Calculated properties

PaTaO5 (C2/c, no. 15) by DFT-HSE06 => calculated least direct gap 4.43 eV, calculated band gap with spin-orbit coupling 4.37 eV, calculated least direct gap with spin-orbit coupling 4.37 eV
C20H20Br4O8 (P-1) by r2SCAN+rVV10 => calculated least direct gap 1.67 eV
CsCaTiF6 (C2/m, no. 12) by DFT-HSE06 => calculated least direct gap 3.37 eV
Ca3MgNb2O9 (P21/c) by DFT-HSE06 => calculated least direct gap 5.02 eV, calculated band gap with spin-orbit coupling 4.99 eV
Li2LaCeS4 (P2/m, no. 10) by DFT-r2SCAN => calculated least direct gap 0.68 eV
CrTa2O6 (P-1, no. 2) by DFT-HSE06 => calculated least direct gap 1.18 eV, calculated band gap with spin-orbit coupling 1.16 eV
Na2Ni2FeO6 (C2/m, no. 12) by r2SCAN+U => calculated least direct gap 1.04 eV
CaFe2AmO6 (P21) by DFT-HSE06 => calculated least direct gap 2.25 eV